Computed values

- U2LiCs3S6 (space group C2/m, no. 12): r2SCAN+rVV10 ⟨V_Bader⟩(Cs) 35.2 Å³, ⟨V_Bader⟩(Li) 4.5 Å³, ⟨V_Bader⟩(U) 19.8 Å³, ⟨V_Bader⟩(S) 32.6 Å³
- ThCr2Si2-type Co2NdSi2: DFT-r2SCAN Nd 5d orbital occupancy per atom 2.4, occupied Nd 5d band center relative to the Fermi level -2.94 eV, Co 3d orbital occupancy per atom 8.0, occupied Co 3d band center relative to the Fermi level -2.13 eV, Si 3p orbital occupancy per atom 2.9, occupied Si 3p band center relative to the Fermi level -3.52 eV
- GaLiNa2F6 (space group P2_1/c, no. 14): DFT-HSE06 theoretical bandgap 8.97 eV
- In3LiF6 (space group Fm-3m, no. 225): DFT-HSE06 theoretical min. direct gap 3.67 eV, theoretical electronic band gap Eg with SOC included 3.66 eV
- La3AsSe6 (space group Cmc2_1, no. 36): r2SCAN+rVV10 shifted to the HSE06 gap long-wavelength limit of the optical refractive index n∞ 2.71, ε∞ 7.37, RI at 589 nm 3.13, zero-frequency electronic birefringence Δn(0) 0.045, double refraction for 589 nm light 0.253, absorption threshold for vertical transitions at α = 1 μm⁻¹ 2.27 eV
- Sr2Cu6P3 (space group P-62m): DFT-r2SCAN Re(ε) at 633 nm 7.1, dielectric loss factor ε″ at 633 nm wavelength 13
- Ti3Fe2Ga (space group P4/mmm): DFT-r2SCAN absorption cross section per unit volume of a small sphere in water from 400 to 700 nm 11 μm²/μm³, absorption cross section per unit volume of a small sphere in water from 700 to 1350 nm 4.2 μm²/μm³
- Y2P (space group Pnma, no. 62): DFT-r2SCAN interband imaginary permittivity ε″ at 3 eV 11, interband imaginary permittivity ε″ at 5 eV 7.7
- TiTlF5 (space group Imma, no. 74): DFT-HSE06 theoretical min. direct gap 4.25 eV, theoretical electronic band gap Eg with SOC included 4.21 eV, theoretical SOC-corrected minimum direct gap 4.25 eV
- Sn4Pd4Y3 (space group Immm, no. 71), Mössbauer signal from 119Sn nuclei: DFT-r2SCAN average Mössbauer isomer shift (IS) referenced to CaSnO3 or SnO2 1.70 mm/s
- PtZr6O (space group P-1, no. 2): DFT-r2SCAN unscreened intraband plasma energy 2.71 eV, unscreened plasma energy (minimum over polarisation directions) 2.23 eV, energy of the lowest plasmon mode 15.41 eV, LSPR quality factor −ε′/ε″ (λ = 633 nm) 0.00, percentage of solar radiation absorbed by an opaque slab 41 %, luminous transmittance of a 10 nm thick film 20 %
- Y3Pt3In2Sn (space group Amm2): DFT-r2SCAN plasma frequency ωp 3.76 eV, Fermi velocity vF (rms) 5.01 ×10⁵ m/s, ρλ 19.7 ×10⁻¹⁶ Ω m², minimum plasma frequency 2.51 eV, max. plasma freq. 5.27 eV, product of resistivity and electron mean free path along the most favourable axis 9.99 ×10⁻¹⁶ Ω m²
- CaLaAgSi3 (space group Fmmm): DFT-r2SCAN DOS(EF) 0.48 per eV per atom
- C11H8Br2N4 (space group Cc): r2SCAN+rVV10 theoretical bandgap 2.01 eV
- AuPd5Te (space group P4/mmm, no. 123): DFT-r2SCAN principal EFG component Vzz at the Te site -3.91 ×10²¹ V/m², Te-site field-gradient asymmetry parameter 0.00
- InSc4SiN2 (space group P-6m2, no. 187): DFT-r2SCAN absorption cross section per unit volume of a small sphere in water from 400 to 700 nm 21 μm²/μm³, absorption cross section per unit volume of a small sphere in water from 700 to 1350 nm 4.9 μm²/μm³
- CuRh3Fe2 (space group P4/mmm, no. 123): DFT-r2SCAN magnetization M 1.57 μB per atom
- ZnAuPdHf (space group F-43m, no. 216): DFT-r2SCAN average volume per atom 16.8 Å^3/atom
- NdMn3V4O12 (space group R-3): r2SCAN+U shortest V–O bond length 1.96 Å, shortest Mn–O bond length 1.97 Å, shortest Nd–O bond length 2.61 Å
- BiLiBr4 (space group C2/m, no. 12): r2SCAN+rVV10 theoretical SOC-corrected minimum direct gap 2.03 eV
- Sc3Au2Sn (space group Cmmm): DFT-r2SCAN Sc 3d PDOS at EF (states/eV/Sc atom) 0.93, Au 5d PDOS at EF (states/eV/Au atom) 0.10, Sn 5s PDOS at EF (states/eV/Sn atom) 0.030, Sn 5p PDOS at EF (states/eV/Sn atom) 0.22
- cesium sulfide (Cs2S) (space group Pnma, no. 62): r2SCAN+rVV10 stiffness matrix element C11 18.4 GPa, stiffness matrix element C12 14.5 GPa, stiffness matrix element C13 11.9 GPa, stiffness matrix element C22 27.5 GPa, stiffness matrix element C23 14.7 GPa, stiffness matrix element C33 31.2 GPa
- NbZrSe4 (space group P2/m, no. 10): r2SCAN+rVV10 spectral position of the reflectivity minimum 430 nm, reflectance R(λ_dip) 23 %
- Cd3RbCs4F12 (space group Im-3m, no. 229): DFT-r2SCAN theoretical bandgap 0.00 eV
- Ca2Mg2GeSi (space group P-6m2): DFT-r2SCAN average volume per atom 23.1 Å^3/atom
- TaSi2 (space group I4/mmm): DFT-r2SCAN DOS(EF) 0.26 per eV per atom
- Au5Sr2Si3 (space group Ibam, no. 72): DFT-r2SCAN CIELAB lightness 82, a* -1, CIELAB b* 4, metric chroma C*ab 5
- NpScBa2O6 (space group Fm-3m, no. 225): r2SCAN+U ΔE_hull 0.0 meV per atom, volumetric mass density 7.08 g/cm^3
- ScAm(BO3)2 (space group R-3): DFT-r2SCAN effective density of states for holes at T = 300 K 2.8e+20 per cm³, VB1–VB2 splitting in the spin channel of the VBM 0.06 eV, E_VBM − E_VBM(opposite spin) 2.05 eV
- Ga4ZnMg3 (space group C2/m, no. 12): DFT-r2SCAN interband imaginary permittivity ε″ at 0.5 eV 103, interband imaginary permittivity ε″ at 0.75 eV 61, interband imaginary permittivity ε″ at 1 eV 48, interband imaginary permittivity ε″ at 1.25 eV 38, interband imaginary permittivity ε″ at 1.5 eV 35, interband imaginary permittivity ε″ at 2 eV 33
- BaCa3(CO3)4 (space group R32): DFT-r2SCAN shortest C–O bond length 1.28 Å, shortest Ca–O bond length 2.29 Å, shortest Ba–O bond length 2.68 Å
- SnCrAuSe3 (space group Cmcm, no. 63): DFT-r2SCAN ΔEf -0.49 eV per atom